Y-for-Ti substitution in amorphous Ti₄₂C₁₇N₄₁ (averaged over sites) was studied in RPBE on r2SCAN geometries (remark: not checked against measurements; a learned potential made the glass; some hops differ from the host atom's; sites were chosen for an easy hop of the host's atom), where its E_bind to an adjacent Ti vacancy (> 0 for attraction) equals 0.87 eV.
Within PBE0-D3(BJ), gaseous Pt(CO)3(NH3) is found to have a Pt-C internuclear separation (center-ligand) of 1.914 Å, a Pt-N internuclear separation (center-ligand) of 2.488 Å, an IAO atomic charge at the Pt centre of 0.67 e and a Q_Bader of the central Pt of 0.32 e.
the gas-phase reaction CoCp(C2H4)2 + NH3 → Co(NH2)(C2H4)2 + CpH was studied in transition-state theory on ωB97M-V (remark: not checked against measurements; spin-contaminated; the products need a change of spin; the barrier from the reactants' complex may be much higher), where its log10 of the pseudo-first-order rate constant in s⁻¹ at 100 Pa of co-reactant and 200 °C equals -17.1, its log10 of the pseudo-first-order rate constant in s⁻¹ at 100 Pa of co-reactant and 300 °C equals -13.4 and its log10 of the pseudo-first-order rate constant in s⁻¹ at 100 Pa of co-reactant and 400 °C equals -10.9.
Within ωB97M-V/SMD//B3LYP-D4, the first transition state in the aqueous cleavage of the Si-Si bond of SiH2(OH)-Si(GeH3)3 (a cluster model of SiGe) by F⁻ (3 further explicit waters, etchant at 1 mol/L, associative path; at this point: Si-F forms) is found to have a bond order (Wiberg) of the Si–Si linkage to the departing fragment of 0.91, a partial charge on the central Si from IAO population analysis of 0.94 e, a q_IAO(leaving Si) of -0.08 e and a Wiberg bond index of the forming Si–F bond of 0.17.
the YCl₃⁺ + C₂H₄ + 2e⁻ channel in electron ionization of gas-phase YCl₃(C₂H₄) was studied in r2SCAN-D4//ωB97X-D3(BJ) (remark: not checked against measurements), where its reaction threshold energy from thermochemistry at 0 K equals 11.13 eV.
hydrolysis of the Ta–O bond in the Ta₂O₅ cluster model TaO(OH)₂-OTaO(OH)₂ by H2O in aqueous solution (hydrolysis in pure water, 3 additional explicit water molecules) was studied in ωB97M-V/SMD//B3LYP-D4 (remark: this method missed its lab check; includes the metal's uptake of water; the metal may hold too few waters; forms with a further bridge, which can be much lower, were left out), where its E_elec(RC) rel. to isolated reactants equals -137.7 kJ/mol, its transition-state electronic energy for Ta–O bond cleavage relative to separated reactants equals -72.8 kJ/mol and its electronic energy of the post-reactive complex measured from the reactants at infinite separation equals -105.6 kJ/mol.
Within PBEsol on r2SCAN geometries, titanium interstitial in amorphous Cu₅₀Ta₅₀ (relaxed from the largest voids, site-averaged) (remark: not checked against measurements; a learned potential made the glass; some hops end in hardly any well) is found to have a saddle-point solution energy of the lowest-barrier hop vs. bulk Ti of 1.76 eV.
Within r²SCAN, a self-trapped hole center in the peroxide configuration (q = +2) in amorphous In-Ga-Zn oxide (1:3:2 cation ratio) (no more than a few Å from an O site at the VB top that originally had Zn–O bonds of 1.89 and 1.98 Å and one In–O bond of 2.04 Å, Fermi level at Ec, defect-free film taken as zero) (remark: a learned potential made the glass; not checked against measurements, and a related check on crystals missed; one site in one model; the holes would rather be in the valence band) is found to have an energy required to form the defect in charge state +2 of 3.27 eV.